Simulation summary

RuSrO3 (#74), +1% isotropic strain within the (010) plane
functional: PET-OMat-S (machine-learned potential)
strain energy: 2.321 meV/atom
average of the two in-plane principal stresses (tension taken as positive): 2.975 GPa

GaZnNi4Hf2 (#164), uniaxial strain ε = +1.6% along [1-100]
functional: PET-OMat-S (machine-learned potential)
strain energy: 1.875 meV/atom
uniaxial stress (tension positive): 2.556 GPa

perovskite-type Mn4C (Pm-3m), +3.6% uniaxial strain along [001], other dimensions held
functional: r2SCAN meta-GGA
remark: doubtful
strain energy: 1.745 meV/atom
uniaxial stress (tension positive): 1.228 GPa

Sc3CoAg2 (P4/mmm), +0.75% biaxial strain in the (001) plane
functional: DFT (PBEsol)
remark: doubtful
strain energy: 0.811 meV/atom

Zn2HgBeSe4 (#160), uniaxial strain ε = +1% along [0001]
functional: PET-OMat-S+D3(BJ) (machine-learned potential)
strain energy: 0.730 meV/atom
uniaxial stress (tension positive): 1.021 GPa

TaSiC2 (#156), +0.8% isotropic strain within the (0001) plane
functional: PET-MAD-S 1.6 (machine-learned potential)
strain energy: 1.411 meV/atom
average of the two in-plane principal stresses (tension taken as positive): 2.304 GPa

CdI2-type SnSe2, -0.75% isotropic strain within the (10-10) plane
functional: CHGNet 0.3.0+D3(BJ) (machine-learned potential)
strain energy: 0.204 meV/atom
average of the two in-plane principal stresses (tension taken as positive): -0.176 GPa

Nb3TiCN3 (#156), +1.6% biaxial strain in (0001), no Poisson relaxation
functional: PET-OMAD-S (machine-learned potential)
strain energy: 8.893 meV/atom
average of the two in-plane principal stresses (tension taken as positive): 8.241 GPa

Pt2La8Se2TeS3 (#12), -2.25% biaxial strain in (100), no Poisson relaxation
functional: PET-OMAD-S (machine-learned potential)
strain energy: 17.92 meV/atom
average of the two in-plane principal stresses (tension taken as positive): -5.189 GPa

χ-Co3W, +1.6% isotropic strain within the (10-10) plane
functional: r2SCAN meta-GGA
remark: doubtful
strain energy: 8.470 meV/atom
average of the two in-plane principal stresses (tension taken as positive): 7.758 GPa

Zn4Cd6SeSTe8 (P1), +1% biaxial strain in the (001) plane
functional: MACE-MPA-0 (machine-learned potential)
strain energy: 1.065 meV/atom
average of the two in-plane principal stresses (tension taken as positive): 0.531 GPa

Ni2NpGe2 (#123), uniaxial strain ε = +0.5% along [001]
functional: DFT (PBEsol)
remark: doubtful: the reference from which the result counts may be unsound
strain energy: -2.117 meV/atom

In6S7 (#11), uniaxial strain ε = -0.8% along [010]
functional: r2SCAN meta-GGA
strain energy: 0.399 meV/atom
uniaxial stress (tension positive): -0.635 GPa

NiPtCo6 (#12), uniaxial strain ε = -1.2% along [100]
functional: PET-OMat-S (machine-learned potential)
strain energy: 1.018 meV/atom
uniaxial stress (tension positive): -2.373 GPa

TiAl2O5 (#58), +2% isotropic strain within the (010) plane
functional: PET-MAD-S 1.6 (machine-learned potential)
strain energy: 8.075 meV/atom
average of the two in-plane principal stresses (tension taken as positive): 5.418 GPa

Zn2Cd3Te5 (#8), +1.6% isotropic strain within the (100) plane
functional: r2SCAN meta-GGA
strain energy: 3.321 meV/atom
average of the two in-plane principal stresses (tension taken as positive): 1.107 GPa

YSc4N5 (R-3m), -1% uniaxial strain along [1-100]
functional: MACE-MPA-0 (machine-learned potential)
strain energy: 1.357 meV/atom
uniaxial stress (tension positive): -3.570 GPa

Ru2Hf2C3 (C2/m), +0.75% uniaxial strain along [001]
functional: SevenNet-l3i5 (machine-learned potential)
strain energy: 0.316 meV/atom
uniaxial stress (tension positive): 1.064 GPa

RbNa5As2 (Immm), +0.5% biaxial strain in the (010) plane
functional: PET-OMat-S (machine-learned potential)
strain energy: 0.154 meV/atom
average of the two in-plane principal stresses (tension taken as positive): 0.150 GPa

Ni2PtCo3 (#10), under uniaxial strain of +2.25% in the [010] direction, other dimensions fixed
functional: PET-OMat-S (machine-learned potential)
strain energy: 6.412 meV/atom
uniaxial stress (tension positive): 7.457 GPa

L10 RhTi, -2% isotropic strain within the (001) plane
functional: r²SCAN-L
remark: doubtful
strain energy: 8.934 meV/atom

Sc2Sr2O5 (#123), -1.5% isotropic strain within the (100) plane
functional: MACE-MPA-0+D3(BJ) (machine-learned potential)
strain energy: 1.789 meV/atom
average of the two in-plane principal stresses (tension taken as positive): -1.542 GPa

cubic TiS2, sheared by +3.38% between the [001] and [110] axes
functional: r2SCAN meta-GGA
strain energy: 2.925 meV/atom
shearing stress (τ): 1.448 GPa

CuSc5Se6S2 (#160), -0.5% isotropic strain within the (0001) plane
functional: DFT (PBEsol)
strain energy: 0.401 meV/atom
average of the two in-plane principal stresses (tension taken as positive): -0.497 GPa

In2Al2NAs3 (Pmm2), +2% uniaxial strain along [001], other dimensions held
functional: MACE-MPA-0 (machine-learned potential)
strain energy: 2.496 meV/atom
uniaxial stress (tension positive): 1.762 GPa

Sn2WMoS8 (P3m1), -1.5% uniaxial strain along [1-100]
functional: MACE-MPA-0+D3(BJ) (machine-learned potential)
strain energy: 2.176 meV/atom
uniaxial stress (tension positive): -2.371 GPa

In2Al6As6BiSb (#8), sheared by +1.5% between the [100] and [010] axes
functional: r2SCAN meta-GGA
strain energy: 0.529 meV/atom
shearing stress (τ): 0.432 GPa

AlIn6Sb7 (#160), uniaxial strain ε = -1.5% along [1-100]
functional: r2SCAN meta-GGA
strain energy: 1.563 meV/atom
uniaxial stress (tension positive): -0.957 GPa

scheelite-type KTcO4 (I41/a), +1.6% biaxial strain in the (001) plane
functional: rSCAN
strain energy: 0.729 meV/atom
average of the two in-plane principal stresses (tension taken as positive): 0.628 GPa

SnTaTi2 (#131), -2% isotropic strain within the (001) plane
functional: SevenNet-l3i5 (machine-learned potential)
strain energy: 10.57 meV/atom
average of the two in-plane principal stresses (tension taken as positive): -4.649 GPa

FeMn2As (#216), under uniaxial strain of +1% in the [111] direction, other dimensions fixed
functional: SevenNet-0 (machine-learned potential)
strain energy: 0.817 meV/atom
uniaxial stress (tension positive): 2.255 GPa

SnMg6SiNF (#216), uniaxial strain ε = -1.6% along [111]
functional: r2SCAN meta-GGA
strain energy: 1.585 meV/atom
uniaxial stress (tension positive): -1.971 GPa